First-principles data

Task: estimate the r2SCAN result for CuGaS2, doped with 10^18 cm⁻³ Zn, grown at 900 °C with anion share 1 and copper share 1.
Answer: thermodynamic supersaturation -0.811 eV

Task: estimate the r2SCAN result for SnO with Na impurities at 10^18.8 cm⁻³, grown at 300 °C under conditions corresponding to 1 on a scale from anion-poor (0) to anion-rich (1) (remark: an upper limit).
Answer: log10(compensating charge concentration [cm^-3]) 12

Task: estimate the r2SCAN+rVV10 result for TlSbO3 (C2/m).
Answer: formation energy from the elements -1.4 eV atom⁻¹

Q: What does DFT (r2SCAN) give for Si51Se (R3)?
A: The mass density is 2.38 g/cc, the atomisation energy per atom is 4.60 eV atom⁻¹ and the Fermi-level density of states is 0.066 per eV per atom.

Q: What does DFT (r2SCAN) give for Tm2BCN (I4mm)?
A: The formation energy from the elements is -1.0 eV atom⁻¹.

Q: What does DFT (r2SCAN) give for NiPtSi (Pnma)?
A: The mass density is 12.39 g/cc, the atomisation energy per atom is 5.63 eV atom⁻¹ and the Fermi-level density of states is 0.156 per eV per atom.

Q: What does hybrid DFT (HSE06) give for Rb3IrF6 (P21/c)?
A: The theoretical E_g^dir is 4.70 eV.

Task: estimate the RPBE result for Cu3Pt/Ir(111), 25 °C, 1000 Pa (remark: counted from water less hydrogen).
Answer: ΔE_O 1.02 eV

Task: estimate the r2SCAN+rVV10 result for CsInZr2O6 (C2/m).
Answer: mass density 5.14 g/cc, energy above the lowest-energy combination of other phases 43 meV atom⁻¹ and atomisation energy per atom 6.21 eV atom⁻¹

Q: What does r2SCAN give for GaP with Zn impurities at 10^18.95 cm⁻³, grown at 1000 °C under conditions corresponding to 0.45 on a scale from anion-poor (0) to anion-rich (1)?
A: The log10 of the hole concentration in cm⁻³ is 18.95, the acceptor level measured from the valence-band edge is 0.0431 eV, the log10(compensating charge concentration [cm^-3]) is 12.47 and the thermodynamic supersaturation is -0.706 eV.

Task: estimate the DFT (PBE) result for BaAl2(10-11) (P6/mmm).
Answer: γ_surf 0.6 J m⁻²

Q: What does DFT (r2SCAN) give for YNi4Zn2 (P42/mnm)?
A: The magnetic moment per atom is 0.0 Bohr magnetons per atom.